Relaxed structures from a DFT study of these cases:
- bis(diethylamino)silane adsorbed on a full inhibitor layer of butanethiol (bound by BuSH → C4H9S* + ½ H2; 6.1 per nm²) on bare Cu(111)
- the reaction SiH2(NEt2)2 → C8H21N2Si* + H* (by C-H scission; SiH2(NEt2)2 = bis(diethylamino)silane) at a full inhibitor layer of butanethiol (bound by BuSH → C4H9S* + ½ H2; 6.1 per nm²) on bare Cu(111)
- the reaction [C4H9S]* + SiH2(NEt2)2 → NEt2* + [C4H9S]SiH2(NEt2) (SiH2(NEt2)2 = bis(diethylamino)silane) at a full inhibitor layer of butanethiol (bound by BuSH → C4H9S* + ½ H2; 6.1 per nm²) on bare Cu(111)
- the reaction SiH2(NEt2)2 → SiH(NEt2)2* + H* (SiH2(NEt2)2 = bis(diethylamino)silane) at a full inhibitor layer of butanethiol (bound by BuSH → C4H9S* + ½ H2; 6.1 per nm²) on bare Cu(111)
- bis(diethylamino)silane adsorbed on a full inhibitor layer of butanethiol (bound by BuSH → C4H9S* + ½ H2; 6.1 per nm²), less one molecule per cell, on bare Cu(111)
- the reaction SiH2(NEt2)2 → C8H21N2Si* + H* (by C-H scission; SiH2(NEt2)2 = bis(diethylamino)silane) at a full inhibitor layer of butanethiol (bound by BuSH → C4H9S* + ½ H2; 6.1 per nm²), less one molecule per cell, on bare Cu(111)
- the reaction [C4H9S]* + SiH2(NEt2)2 → NEt2* + [C4H9S]SiH2(NEt2) (SiH2(NEt2)2 = bis(diethylamino)silane) at a full inhibitor layer of butanethiol (bound by BuSH → C4H9S* + ½ H2; 6.1 per nm²), less one molecule per cell, on bare Cu(111)

They can include metastable forms and reference structures, such as a clean host or a free molecule. Learned potentials proposed many of the starting structures, and made any amorphous part.

A slab (C40Cu108H94N2S8Si), relaxed in r2SCAN+rVV10 with the first 54 atoms held:
253
Lattice="13.0813 0 0 -6.5407 11.3288 0 0 0 30" pbc="T T F"
Cu 2.907 0 6
Cu 7.267 0 6
Cu 11.628 0 6
Cu 0.727 1.259 6
Cu 5.087 1.259 6
Cu 9.448 1.259 6
Cu -1.454 2.518 6
Cu 2.907 2.518 6
Cu 7.267 2.518 6
Cu 0.727 3.776 6
Cu 5.087 3.776 6
Cu 9.448 3.776 6
Cu -1.454 5.035 6
Cu 2.907 5.035 6
Cu 7.267 5.035 6
Cu -3.634 6.294 6
Cu 0.727 6.294 6
Cu 5.087 6.294 6
Cu -1.454 7.553 6
Cu 2.907 7.553 6
Cu 7.267 7.553 6
Cu -3.634 8.811 6
Cu 0.727 8.811 6
Cu 5.087 8.811 6
Cu -5.814 10.07 6
Cu -1.453 10.07 6
Cu 2.907 10.07 6
Cu 1.454 0 8.056
Cu 5.814 0 8.056
Cu 10.174 0 8.056
Cu -0.727 1.259 8.056
Cu 3.634 1.259 8.056
Cu 7.994 1.259 8.056
Cu 1.454 2.518 8.056
Cu 5.814 2.518 8.056
Cu 10.174 2.518 8.056
Cu -0.727 3.776 8.056
Cu 3.634 3.776 8.056
Cu 7.994 3.776 8.056
Cu -2.907 5.035 8.056
Cu 1.454 5.035 8.056
Cu 5.814 5.035 8.056
Cu -0.727 6.294 8.056
Cu 3.634 6.294 8.056
Cu 7.994 6.294 8.056
Cu -2.907 7.553 8.056
Cu 1.454 7.553 8.056
Cu 5.814 7.553 8.056
Cu -5.087 8.811 8.056
Cu -0.727 8.811 8.056
Cu 3.634 8.811 8.056
Cu -2.907 10.07 8.056
Cu 1.454 10.07 8.056
Cu 5.814 10.07 8.056
Cu 2.17 1.249 10.141
Cu 6.528 1.241 10.137
Cu 10.887 1.247 10.142
Cu -0.013 2.503 10.076
Cu 4.36 2.522 10.115
Cu 8.715 2.512 10.096
Cu 2.187 3.748 10.088
Cu 6.529 3.743 10.101
Cu 10.893 3.751 10.101
Cu -0.037 5.024 10.084
Cu 4.363 5.024 10.1
Cu 8.721 5.024 10.113
Cu -2.19 6.297 10.1
Cu 2.187 6.3 10.087
Cu 6.526 6.302 10.099
Cu -0.012 7.543 10.079
Cu 4.359 7.525 10.117
Cu 8.718 7.534 10.097
Cu -2.193 8.801 10.14
Cu 2.168 8.8 10.142
Cu 6.528 8.807 10.135
Cu -4.361 10.068 10.093
Cu 0.001 10.062 10.103
Cu 4.362 10.067 10.098
Cu -2.178 11.312 10.097
Cu 2.181 11.31 10.096
Cu 6.542 11.314 10.103
Cu 0.736 3.797 12.071
Cu -1.437 5.025 12.135
Cu 2.876 5.027 12.086
Cu 7.278 5.023 12.073
Cu 0.736 6.254 12.072
Cu -3.629 8.799 12.147
Cu 5.088 8.78 12.149
Cu -5.807 10.123 12.144
Cu 2.91 10.103 12.139
Cu -3.627 11.276 12.137
Cu 0.735 11.258 12.145
Cu 0.728 1.292 12.159
Cu 5.086 1.272 12.151
Cu 9.452 1.254 12.15
Cu -1.436 2.566 12.157
Cu 2.884 2.601 12.188
Cu 7.267 2.566 12.158
Cu 9.45 3.733 12.155
Cu 5.098 3.77 12.196
Cu -3.632 6.316 12.163
Cu 5.097 6.281 12.195
Cu -1.437 7.483 12.157
Cu 2.88 7.452 12.19
Cu 7.265 7.481 12.15
Cu 0.721 8.762 12.164
Cu -1.445 10.114 12.153
Cu 5.093 11.265 12.158
S 12.293 1.225 13.928
S 3.556 1.255 13.902
S 7.927 1.255 13.909
S -0.822 8.818 13.933
S 3.566 8.789 13.901
S 7.919 8.794 13.899
S -2.862 5.027 13.953
S 5.175 5.028 14.088
H -0.02 4.149 14.508
H 0.018 5.902 14.496
H 7.354 4.161 14.714
H 7.328 5.932 14.747
C 6.767 5.033 15.02
C -0.242 5.035 15.119
H 1.018 0.295 15.224
H 5.231 2.311 15.248
H 1.006 9.713 15.225
H 5.406 0.544 15.265
H 9.795 0.539 15.251
H 9.6 2.299 15.279
H 5.191 7.686 15.271
H -3.452 7.801 15.262
H 0.946 7.95 15.326
H 5.434 9.445 15.266
H -3.338 9.568 15.263
C 0.359 1.152 15.381
C 9.068 1.347 15.365
C 4.692 1.366 15.358
H 0.971 2.057 15.35
H 2.373 4.148 15.392
C -1.721 5.071 15.427
H 2.389 5.897 15.431
C -4.028 8.726 15.359
C 4.688 8.652 15.366
C 0.341 8.859 15.375
H -2.019 4.214 16.04
C 2.115 5.012 16.013
H -1.991 5.985 15.964
C 0.634 5.018 16.365
C 6.483 4.997 16.509
H 12.053 0.123 16.654
H 7.742 0.286 16.675
H 3.321 0.373 16.677
C -0.432 1.043 16.671
C 8.287 1.237 16.66
C 3.903 1.303 16.652
H 11.931 1.869 16.731
H 7.524 2.022 16.7
H 3.176 2.123 16.678
H 5.863 4.124 16.74
H 7.548 7.946 16.682
H 3.124 7.989 16.681
H -1.174 8.141 16.717
C -4.82 8.778 16.651
C 3.895 8.767 16.654
C -0.442 8.956 16.671
H -5.421 9.694 16.672
H 3.365 9.728 16.667
H -1.025 9.885 16.672
H 5.885 5.873 16.79
H 2.747 4.987 16.906
H 0.386 4.136 16.968
H 8.36 4.09 17.037
H 0.402 5.89 16.99
H 8.369 5.837 17.121
C 7.758 4.954 17.343
H 1.238 0.287 17.806
H 5.538 0.569 17.848
H 9.967 0.558 17.821
H -3.309 7.814 17.838
H 5.584 9.393 17.834
H -3.198 9.559 17.831
H 1.236 9.668 17.82
C 0.466 1.058 17.905
C 9.19 1.327 17.888
C 4.797 1.376 17.886
H 1.004 2.012 17.945
H 5.371 2.309 17.861
H 9.72 2.288 17.88
H 5.265 7.676 17.908
H 0.985 7.943 17.923
C -3.911 8.728 17.876
C 4.776 8.657 17.896
C 0.457 8.903 17.903
H -2.762 5.198 18.241
H -1.338 6.218 18.465
C 7.448 4.886 18.831
H -0.874 3.8 18.951
H 6.78 4.049 19.049
C -2.063 5.585 18.983
H 1.436 3.889 19.113
H 7.921 0.203 19.243
C -0.305 0.847 19.201
C 8.426 1.172 19.196
C 4.01 1.298 19.188
H 6.938 5.793 19.162
C -4.678 8.781 19.191
C 3.993 8.854 19.187
C -0.309 9.092 19.206
H 3.52 9.84 19.213
H -0.793 10.071 19.243
H 5.759 11.193 19.222
H 3.442 0.365 19.251
H 11.988 1.593 19.318
H 7.662 1.945 19.3
H 3.296 2.123 19.261
H 7.705 7.944 19.27
H 3.2 8.107 19.283
H -1.091 8.337 19.317
H -5.26 9.702 19.273
H 8.346 4.765 19.44
H 1.698 6.276 19.516
C -1.356 4.44 19.696
H -2.629 6.212 19.676
H 4.452 5.714 19.814
H -4.002 8.737 20.048
H 0.353 0.919 20.071
H 9.093 1.241 20.058
H 4.67 1.347 20.057
Si 1.31 4.968 20.129
H 4.64 8.771 20.063
H 0.355 9.012 20.071
H -2.098 3.81 20.205
N -0.33 4.862 20.641
C 4.689 5.578 20.872
H 5.101 4.574 20.995
H 5.467 6.297 21.142
N 2.395 4.797 21.433
H -1.142 6.694 21.351
H 3.041 6.779 21.545
H 1.982 2.758 21.578
C -0.785 5.723 21.728
C 3.438 5.775 21.717
H -2.8 4.953 22.029
H 3.554 3.221 22.195
C 2.503 3.533 22.151
H 0.087 5.939 22.353
C -1.871 5.09 22.586
H 3.692 5.726 22.782
H -1.553 4.114 22.958
H -2.094 5.731 23.441
H 0.85 3.797 23.517
C 1.921 3.59 23.558
H 2.07 2.642 24.08
H 2.394 4.376 24.149

A slab (C32Cu108H72S8), relaxed in r2SCAN+rVV10 with the first 54 atoms held:
220
Lattice="13.0813 0 0 -6.5407 11.3288 0 0 0 27.5" pbc="T T F"
Cu 2.907 0 6
Cu 7.267 0 6
Cu 11.628 0 6
Cu 0.727 1.259 6
Cu 5.087 1.259 6
Cu 9.448 1.259 6
Cu -1.454 2.518 6
Cu 2.907 2.518 6
Cu 7.267 2.518 6
Cu 0.727 3.776 6
Cu 5.087 3.776 6
Cu 9.448 3.776 6
Cu -1.454 5.035 6
Cu 2.907 5.035 6
Cu 7.267 5.035 6
Cu -3.634 6.294 6
Cu 0.727 6.294 6
Cu 5.087 6.294 6
Cu -1.454 7.553 6
Cu 2.907 7.553 6
Cu 7.267 7.553 6
Cu -3.634 8.811 6
Cu 0.727 8.811 6
Cu 5.087 8.811 6
Cu -5.814 10.07 6
Cu -1.453 10.07 6
Cu 2.907 10.07 6
Cu 1.454 0 8.055
Cu 5.814 0 8.055
Cu 10.174 0 8.055
Cu -0.727 1.259 8.055
Cu 3.634 1.259 8.055
Cu 7.994 1.259 8.055
Cu 1.454 2.518 8.055
Cu 5.814 2.518 8.055
Cu 10.174 2.518 8.055
Cu -0.727 3.776 8.055
Cu 3.634 3.776 8.055
Cu 7.994 3.776 8.055
Cu -2.907 5.035 8.055
Cu 1.454 5.035 8.055
Cu 5.814 5.035 8.055
Cu -0.727 6.294 8.055
Cu 3.634 6.294 8.055
Cu 7.994 6.294 8.055
Cu -2.907 7.553 8.055
Cu 1.454 7.553 8.055
Cu 5.814 7.553 8.055
Cu -5.087 8.811 8.055
Cu -0.727 8.811 8.055
Cu 3.634 8.811 8.055
Cu -2.907 10.07 8.055
Cu 1.454 10.07 8.055
Cu 5.814 10.07 8.055
Cu 2.17 1.25 10.139
Cu 6.527 1.24 10.135
Cu 10.887 1.248 10.139
Cu -0.013 2.505 10.075
Cu 4.359 2.523 10.117
Cu 8.714 2.513 10.095
Cu 2.187 3.748 10.089
Cu 6.526 3.743 10.103
Cu 10.893 3.753 10.104
Cu -0.038 5.024 10.088
Cu 4.362 5.024 10.102
Cu 8.722 5.024 10.11
Cu -2.19 6.295 10.102
Cu 2.186 6.3 10.088
Cu 6.524 6.303 10.102
Cu -0.012 7.542 10.078
Cu 4.359 7.523 10.117
Cu 8.716 7.533 10.095
Cu -2.192 8.8 10.137
Cu 2.169 8.799 10.14
Cu 6.529 8.807 10.134
Cu -4.361 10.067 10.091
Cu 0.001 10.061 10.1
Cu 4.362 10.066 10.095
Cu -2.178 11.314 10.095
Cu 2.182 11.309 10.094
Cu 6.543 11.313 10.101
Cu 5.087 1.274 12.148
Cu 9.451 1.256 12.146
Cu 0.736 3.797 12.077
Cu -1.432 5.027 12.149
Cu 2.873 5.026 12.09
Cu 7.28 5.024 12.068
Cu 0.737 6.253 12.077
Cu -3.628 8.797 12.143
Cu 5.089 8.777 12.145
Cu -5.808 10.121 12.142
Cu -1.447 10.115 12.147
Cu 2.912 10.105 12.138
Cu -3.629 11.275 12.133
Cu 0.734 11.255 12.14
Cu 0.726 1.29 12.154
Cu -1.437 2.568 12.157
Cu 2.883 2.6 12.188
Cu 7.265 2.568 12.157
Cu 9.449 3.734 12.158
Cu 5.095 3.775 12.206
Cu -3.633 6.317 12.159
Cu 5.097 6.275 12.207
Cu -1.437 7.483 12.155
Cu 2.882 7.452 12.189
Cu 7.264 7.481 12.154
Cu 0.725 8.761 12.156
Cu 5.093 11.263 12.151
S 3.561 1.243 13.898
S 7.918 1.248 13.902
S 12.285 1.23 13.92
S -0.806 8.815 13.921
S 3.564 8.803 13.895
S 7.931 8.795 13.898
S -2.866 5.024 13.952
S 5.137 5.025 14.112
H -0.045 4.136 14.601
H -0.037 5.887 14.601
H 7.319 4.139 14.695
H 7.316 5.909 14.705
C 6.752 5.021 15.006
H 0.995 0.308 15.239
H 5.404 0.481 15.24
H 9.78 0.519 15.244
C -0.3 5.012 15.211
H 5.414 9.551 15.236
H 1.006 9.701 15.237
H 0.998 2.073 15.29
H 5.25 2.25 15.263
H 9.594 2.28 15.275
H -3.471 7.77 15.273
H 5.245 7.783 15.263
H 0.984 7.936 15.277
H -3.307 9.533 15.256
C 0.361 1.189 15.363
C 4.7 1.309 15.353
C 9.057 1.331 15.358
C -4.02 8.711 15.361
C 4.703 8.729 15.351
C 0.36 8.828 15.358
C -1.787 5.019 15.474
H 2.307 4.134 15.569
H 2.311 5.882 15.577
H -2.097 4.135 16.039
H -2.089 5.906 16.039
C 2.028 5.006 16.169
C 0.537 5.008 16.485
C 6.529 5.013 16.507
H 3.317 0.303 16.649
C 3.911 1.225 16.645
C 3.914 8.822 16.643
H 3.332 9.752 16.647
H 7.719 0.273 16.658
H 12.03 0.255 16.68
C -0.428 1.158 16.657
C 8.271 1.221 16.65
H -1.123 2.005 16.681
H 7.514 2.012 16.691
H 3.195 2.053 16.687
H -1.127 8.02 16.678
H 3.187 8.004 16.683
H 7.524 7.998 16.683
C -4.812 8.802 16.65
C -0.426 8.863 16.654
H -5.378 9.741 16.663
H -1.043 9.769 16.678
H 5.932 4.135 16.786
H 5.933 5.887 16.796
H 8.436 4.135 16.969
H 8.438 5.882 16.984
H 0.277 4.13 17.09
H 2.641 5.001 17.075
H 0.28 5.883 17.094
C 7.846 5.007 17.275
H 5.546 0.455 17.82
H 9.949 0.534 17.809
H -3.149 9.508 17.818
H 1.188 9.64 17.848
H 5.56 9.568 17.816
H 1.18 0.367 17.85
C 0.468 1.197 17.891
C 4.805 1.261 17.881
C 9.169 1.3 17.882
H 1.074 2.109 17.866
H 5.379 2.194 17.885
H 9.694 2.262 17.885
H -3.374 7.775 17.879
H 5.368 7.831 17.881
H 1.068 7.898 17.865
C -3.916 8.728 17.883
C 0.469 8.815 17.888
C 4.808 8.773 17.878
C 7.634 4.994 18.782
H 7.064 4.113 19.087
H 7.067 5.871 19.103
H 3.45 0.205 19.209
H 7.899 0.157 19.222
C -0.323 1.139 19.191
C 4.018 1.139 19.179
C 8.4 1.128 19.185
C -4.69 8.874 19.186
C -0.324 8.881 19.187
C 4.024 8.907 19.177
H -5.211 9.835 19.23
H -0.911 9.802 19.244
H 3.475 9.851 19.21
H 12.163 0.224 19.25
H 7.631 1.896 19.292
H -1.013 1.984 19.266
H 3.303 1.96 19.282
H 8.579 4.988 19.329
H -1.023 8.043 19.26
H 3.295 8.1 19.279
H 7.638 8.09 19.285
H 4.677 1.157 20.05
H 4.684 8.874 20.046
H 0.336 1.166 20.061
H 9.063 1.194 20.051
H -4.027 8.814 20.052
H 0.332 8.848 20.059

A slab (C40Cu108H94N2S8Si), relaxed in r2SCAN+rVV10 with the first 54 atoms held:
253
Lattice="13.0813 0 0 -6.5407 11.3288 0 0 0 30" pbc="T T F"
Cu 2.907 0 6
Cu 7.267 0 6
Cu 11.628 0 6
Cu 0.727 1.259 6
Cu 5.087 1.259 6
Cu 9.448 1.259 6
Cu -1.454 2.518 6
Cu 2.907 2.518 6
Cu 7.267 2.518 6
Cu 0.727 3.776 6
Cu 5.087 3.776 6
Cu 9.448 3.776 6
Cu -1.454 5.035 6
Cu 2.907 5.035 6
Cu 7.267 5.035 6
Cu -3.634 6.294 6
Cu 0.727 6.294 6
Cu 5.087 6.294 6
Cu -1.454 7.553 6
Cu 2.907 7.553 6
Cu 7.267 7.553 6
Cu -3.634 8.811 6
Cu 0.727 8.811 6
Cu 5.087 8.811 6
Cu -5.814 10.07 6
Cu -1.453 10.07 6
Cu 2.907 10.07 6
Cu 1.454 0 8.056
Cu 5.814 0 8.056
Cu 10.174 0 8.056
Cu -0.727 1.259 8.056
Cu 3.634 1.259 8.056
Cu 7.994 1.259 8.056
Cu 1.454 2.518 8.056
Cu 5.814 2.518 8.056
Cu 10.174 2.518 8.056
Cu -0.727 3.776 8.056
Cu 3.634 3.776 8.056
Cu 7.994 3.776 8.056
Cu -2.907 5.035 8.056
Cu 1.454 5.035 8.056
Cu 5.814 5.035 8.056
Cu -0.727 6.294 8.056
Cu 3.634 6.294 8.056
Cu 7.994 6.294 8.056
Cu -2.907 7.553 8.056
Cu 1.454 7.553 8.056
Cu 5.814 7.553 8.056
Cu -5.087 8.811 8.056
Cu -0.727 8.811 8.056
Cu 3.634 8.811 8.056
Cu -2.907 10.07 8.056
Cu 1.454 10.07 8.056
Cu 5.814 10.07 8.056
Cu 6.548 1.238 10.114
Cu 10.889 1.248 10.135
Cu 2.169 1.27 10.136
Cu -0.005 2.509 10.076
Cu 4.33 2.498 10.074
Cu 8.716 2.519 10.102
Cu 2.178 3.73 10.104
Cu 6.519 3.737 10.112
Cu 10.887 3.755 10.102
Cu -0.041 5.022 10.101
Cu 4.342 4.998 10.087
Cu 8.714 5.031 10.109
Cu -2.192 6.296 10.104
Cu 2.181 6.282 10.099
Cu 6.537 6.308 10.091
Cu -0.009 7.535 10.082
Cu 4.352 7.54 10.08
Cu 8.719 7.547 10.11
Cu -2.193 8.801 10.137
Cu 2.173 8.788 10.146
Cu 6.54 8.815 10.146
Cu -4.344 10.104 10.117
Cu 0.003 10.056 10.098
Cu 4.37 10.065 10.099
Cu -6.53 11.323 10.105
Cu -2.181 11.316 10.101
Cu 2.191 11.301 10.09
Cu 0.739 1.313 12.135
Cu 5.145 1.285 12.081
Cu 9.45 1.257 12.139
Cu -1.439 2.576 12.147
Cu 5.025 3.731 12.139
Cu 0.724 3.801 12.076
Cu 2.891 4.967 12.093
Cu 7.228 5.015 12.091
Cu 0.736 6.231 12.108
Cu 5.075 6.206 12.086
Cu 5.093 8.743 12.147
Cu -1.457 10.132 12.139
Cu 2.918 10.092 12.139
Cu 0.749 11.246 12.126
Cu 5.097 11.25 12.145
Cu 2.935 0.102 12.199
Cu 7.262 2.599 12.178
Cu 9.451 3.747 12.162
Cu -1.462 5.035 12.17
Cu -3.639 6.336 12.164
Cu 2.897 7.412 12.186
Cu 7.237 7.448 12.182
Cu -1.437 7.484 12.15
Cu 0.731 8.749 12.153
Cu -3.637 8.849 12.15
Cu -5.773 10.16 12.152
S 3.64 1.77 13.665
S 7.909 1.232 13.886
S 12.3 1.273 13.886
S -0.832 8.825 13.897
S 3.567 8.799 13.89
S 7.894 8.807 13.889
S 10.019 5.041 13.977
H 3.394 5.992 14.701
H 3.248 4.238 14.787
H 5.964 5.828 14.839
H 5.849 4.091 14.893
H 5.002 0.265 14.991
H -1.094 4.176 15.105
H -1.126 5.944 15.119
H 9.731 0.421 15.232
C 4.566 1.251 15.178
H -3.345 9.57 15.242
H 0.942 9.733 15.241
H 1.037 0.522 15.262
C 9.05 1.269 15.34
H 5.397 1.957 15.258
H 9.633 2.191 15.255
H 0.911 2.294 15.273
C -1.731 5.048 15.274
H -3.49 7.807 15.259
H 5.311 7.941 15.311
H 0.948 7.955 15.273
C -4.049 8.742 15.344
C 0.316 8.843 15.349
H 5.313 9.707 15.266
C 0.344 1.362 15.352
C 3.317 5.147 15.394
C 4.674 8.826 15.37
C 5.855 4.984 15.533
H 7.98 4.821 15.911
C 4.539 5.089 16.289
S 1.717 5.36 16.265
H 3.05 0.408 16.454
C 3.737 1.262 16.453
H 3.112 2.162 16.492
C 7.05 4.936 16.47
H 7.638 0.3 16.634
H 11.995 0.391 16.624
C 8.248 1.211 16.626
C -0.472 1.3 16.629
H 7.544 2.049 16.648
C -2.389 5.029 16.643
H -1.155 7.978 16.645
C -4.847 8.82 16.631
C -0.486 8.847 16.636
C 3.849 8.851 16.641
H -5.435 9.746 16.643
H 3.201 9.735 16.637
H -1.174 2.142 16.652
H 10.075 4.127 16.736
H -3.087 5.873 16.713
H 3.182 7.981 16.665
H 7.509 7.999 16.655
H -1.136 9.73 16.662
H 4.556 5.984 16.927
H 4.449 4.23 16.968
H 7.124 5.855 17.064
H 6.965 4.102 17.176
H 5.349 0.387 17.594
C 4.632 1.211 17.692
H 5.238 2.125 17.722
H -0.782 5.985 17.717
H 1.131 0.505 17.821
H 9.748 2.152 17.849
H -0.725 4.242 17.772
C -1.413 5.095 17.814
H -3.355 7.845 17.834
H 1.035 7.92 17.829
H -3.241 9.586 17.839
H 1.089 9.67 17.849
H 5.403 9.726 17.849
H 9.827 0.406 17.851
C 9.127 1.25 17.871
C 0.402 1.321 17.878
H 0.987 2.25 17.889
H 5.375 7.98 17.884
C -3.958 8.758 17.867
C 0.405 8.815 17.874
C 4.726 8.865 17.888
Cu 2.174 5.092 18.303
H 3.329 0.11 19.041
C 3.864 1.063 18.999
H 3.121 1.856 19.111
H 3.399 4.146 19.112
C -2.146 5.118 19.149
H 7.691 0.321 19.21
H 12.08 0.277 19.165
C -0.405 1.193 19.162
C 8.312 1.22 19.157
H 7.643 2.083 19.211
H -2.854 5.952 19.192
H 5.074 5.952 19.229
H -1.056 7.966 19.235
H 7.638 7.954 19.224
C -4.754 8.801 19.165
C -0.39 8.831 19.173
C 3.914 8.901 19.175
H -5.353 9.714 19.23
H -1.011 9.729 19.248
H 3.252 9.771 19.201
H -1.096 2.033 19.281
H 10.362 4.198 19.302
H 3.285 8.009 19.267
H 7.31 4.957 19.726
H 4.536 1.104 19.861
H 6.015 3.771 19.934
H 1.666 5.613 19.859
H 0.248 1.168 20.038
H 8.953 1.236 20.042
H -1.456 5.231 19.989
H -4.098 8.765 20.039
H 0.271 8.807 20.044
H 4.561 8.948 20.054
C 6.434 4.701 20.327
C 5.391 5.807 20.265
Si 2.86 4.75 20.441
H 0.186 3.749 20.61
H 5.82 6.764 20.581
N 4.216 5.52 21.096
H 6.765 4.519 21.352
N 2.077 3.722 21.539
C 0.614 3.649 21.612
H 2.565 1.693 21.796
H 0.341 2.645 21.95
H 3.883 2.828 22.046
C 2.816 2.67 22.235
H 0.244 5.704 22.165
H 4.846 8.023 22.183
H 3.111 7.737 22.321
C 0.009 4.701 22.53
C 4.303 5.939 22.49
H -1.078 4.604 22.566
C 4.089 7.432 22.7
H 5.279 5.64 22.891
H 3.55 5.385 23.055
H 0.401 4.611 23.544
C 2.568 2.624 23.736
H 4.141 7.679 23.763
H 1.518 2.429 23.961
H 3.156 1.821 24.186
H 2.848 3.563 24.215
